Task: estimate the r2SCAN+rVV10 result for trimethoxy(propyl)silane adsorbed on amorphous Ta2O5 with 4.7 OH/nm² (supercell area of 1.27 nm²) (remark: one patch of a glass that a learned potential made; the slab has a lower form).
Answer: change in surface dipole moment per simulation cell upon adsorption (positive when its positive end faces outward) 0.02 e Å, zero-point vibrational energy correction to E_ads 0.10 eV and harmonic adsorption entropy at 250 °C and 1 bar -259 J/(mol K)